DFT results

| compound | symmetry | method | result |
|---|---|---|---|
| Ga5As3S3 | #25 | r2SCAN+rVV10 | theoretical least direct gap 1.31 eV |
| Ba5BeTa24O66 | #1 | r²SCAN | formation energy -3.2 eV per atom |
| MgCoGaO4 | Imma | r²SCAN | density 5.34 g/cm³; energy above competing phases 21 meV/atom; cohesive energy 5.04 eV/atom |
| Mn2Co2NiRhSn2 | #115 | r²SCAN | volume 14 Å³ per atom |
| Bi2Cd3I12 | P-31m | HSE | theoretical least direct gap 3.27 eV |
| Mn2InN | #63 | r²SCAN | theoretical band gap 0.0 eV |
| Ni4Cu4Al | #139 | r²SCAN | magnetic moment 0.0 μB per atom |
| trilithium tantalate (Li3TaO4) | #62 | r²SCAN | formation energy -2.7 eV per atom |